Calculated properties

| Formula | System | Functional | Remark | Result |
|---|---|---|---|---|
| gas-phase reaction TaO(NMe2)3 → Ta(O)H(NMe2)2 + MeN=CH2 | - | PBE0-D3(BJ) | not checked against measurements | molar enthalpy of reaction, Δ_rH_m, at 298 K 196.0 kJ mol⁻¹; reaction entropy at a temperature of 298 K and a pressure of 1 bar 177 J/(mol K) |
| gas-phase reaction Rh(allyl)(chd) + NH3 → Rh(NH2)(chd) + propene | chd: 1,3-cyclohexadiene | ωB97M(2)//PBE0-D3(BJ) | not checked against measurements | molar enthalpy of reaction, Δ_rH_m, at 298 K 85.7 kJ mol⁻¹ |
| gas-phase reaction Se(NEt2)2 + H2O → Se(NEt2)(OH) + HNEt2 | - | CCSD(T)//PBE0-D3(BJ) | not checked against measurements | molar enthalpy of reaction, Δ_rH_m, at 298 K 28.9 kJ mol⁻¹ |
| gas-phase protolysis Co(tmeda)Cl2 + N2H4 → Co(NH2NH)(tmeda)Cl + HCl | tmeda: tetramethylethylenediamine | ωB97M-V//ωB97X-D3(BJ) | this method missed its lab check on transition metals' reaction enthalpies | H(products) − H(reactants) at 298 K 124.3 kJ mol⁻¹; Gibbs free energy change for the reaction at 100 °C and 1 bar 130.4 kJ mol⁻¹; Gibbs free energy change for the reaction at 200 °C and 1 bar 131.8 kJ mol⁻¹; Gibbs free energy change for the reaction at 300 °C and 1 bar 133.0 kJ mol⁻¹; Gibbs free energy change for the reaction at 400 °C and 1 bar 134.0 kJ mol⁻¹ |